First-principles data

Task: estimate the r2SCAN result for a neutral Hf antisite on the Ba site (Hf_{Ba}) in Ba2LaHfO6 (C2/m, No. 12) (30 atoms/cell).
Answer: density of states within about 0.4 eV of the Fermi level 0.635 states/eV per atom

Q: What does HSE06 give for Ni substituting for Co (Ni_{Co}) in CaCoGa4 (P21/m, No. 11) (1 out of 4)?
A: The density of states within about 0.4 eV of the Fermi level is 0.337 states/eV per atom.

Q: What does r2SCAN give for Pb substituting for Cu (Pb_{Cu}) in stannite copper cobalt tin selenide (1 out of 8)?
A: The substitution energy is 1.08 eV.

Task: estimate the PBEsol result for Cu2HfSe3 (P21/m, No. 11).
Answer: volume 20.4 Å³ per atom

Q: What does PBEsol give for Pb4MgSe4S (I4, No. 79)?
A: The formation energy is -0.67 eV per atom.

Q: What does r2SCAN give for a neutral Ni vacancy (V_{Ni}) in CsNiBr3 (cesium nickel bromide) (P63/mmc, No. 194) (30 atoms/cell)?
A: The net spin moment of the cell is 8 μB and the largest spin moment on one atom is 1.508 μB.

Q: What does optB86b-vdW give for a sheet of SnGeSe2 (P21/m, No. 11) (2L)?
A: The calculated smallest direct gap is 1.215 eV.

Q: What does HSE06 give for a (1 0 0) slab of BaZnO2 (barium zincate) (Pna21, No. 33) (t_film = 9.5 Å)?
A: The electron affinity is 0.78 eV.

Task: estimate the r2SCAN result for a neutral La vacancy (V_{La}) in La2Pd3Zn6 (P31m, No. 157) (33 atoms/cell).
Answer: density of states within about 0.4 eV of the Fermi level 0.460 states/eV per atom

As measured, undoped MgTiO3 (geikielite, R-3) has a band gap of 3.7 eV.
Q: What does HISS give for Hf substituting for Ti in geikielite (MgTiO3) (R-3) (12.5% Hf)?
A: The calculated widest gap near the Fermi level is 6.229 eV and the calculated gap between filled and empty levels is 6.229 eV.

Q: What does BEEF-vdW give for Co substituting for Al (Co_{Al}) in cubic aluminum nitride (F-43m, No. 216) (with 12.5% cobalt)?
A: The net spin moment of the cell is 3.99 μB and the largest spin moment on one atom is 2.648 μB.

Task: estimate the PBEsol result for a (11-20)-oriented PtAuBi2 surface (R-3m, No. 166) (t_film = 8.0 Å).
Answer: density of states within about 0.2 eV of the Fermi level 0.528 states/eV per atom

Q: What does PET-OMAD-S (machine-learned potential) give for a (0 1 0)-oriented TiWB2 surface (Pmc21, No. 26) (t_film = 4.5 Å)?
A: The surface energy is 3.87 J/m².

Q: What does mBEEF give for Mo substituting for vanadium (Mo_{V}) in VRuRhZn (F-43m, No. 216) (1 out of 8)?
A: The density of states within about 0.4 eV of the Fermi level is 0.769 states/eV per atom.

Q: What does rMS-RPBEl give for a neutral Nb vacancy (V_{Nb}) in Mg4NbPd5 (P4/mmm, No. 123) (pure-element reservoirs, 40-atom supercell) (remark: doubtful: it includes the strain energy of another functional's geometry)?
A: The formation energy is 1.95 eV.

Q: What does LDA give for a (11-20) slab of ScSe (scandium monoselenide) (P63/mmc, No. 194) (t_film = 3.7 Å)?
A: The density of states within about 0.4 eV of the Fermi level is 0.756 states/eV per atom.

Task: estimate the SG4 result for neutral F at an interstitial site (F_{i}) in Rb2CdSnTe4 (I-42m, No. 121) (pure-element reservoirs, 32-atom supercell) (remark: doubtful: it includes the strain energy of another functional's geometry).
Answer: formation energy -2.08 eV

Q: What does MACE-MPA-0+D3(BJ) (machine-learned potential) give for a neutral native Sb interstitial (Sb_{i}) in In4Ga3Sb7 (R3, No. 146) (pure-element reservoirs, 28-atom supercell)?
A: The formation energy is 2.24 eV.

Task: estimate the r2SCAN result for Zn substituting for Cd (site 1 of 3) in Cd3Hg5Se8 (Pm) (1 in 6).
Answer: substitution energy -0.05 eV

Q: What does r2SCAN+SOC give for a (10-10)-oriented Y3RhAl3Sn2 surface (P-62m, No. 189) (t_film = 12.4 Å)?
A: The work function is 3.36 eV.

Task: estimate the r2SCAN result for a (11-20)-oriented PbSnSSe surface (R3m, No. 160) (t_film = 8.4 Å) (remark: doubtful: the cells may differ in a second way, such as a distortion that only some of them made, so their differences needn't come from the stated change).
Answer: ionization potential 4.45 eV

Q: What does PET-OMAD-S+D3(BJ) (machine-learned potential) give for Hf2ZrSnS8 (Pm, No. 6)?
A: The bulk modulus is 46 GPa.

Task: estimate the HSE06 result for the (110) surface of RbNa2Bi (Fm-3m) (8.5 Å film).
Answer: electron affinity 3.14 eV

Task: estimate the r2SCAN result for a neutral Cl vacancy (V_{Cl}) in double perovskite cesium sodium yttrium chloride (pure-element reservoirs, 30-atom supercell) (remark: doubtful: it includes the strain energy of another functional's geometry).
Answer: formation energy 4.78 eV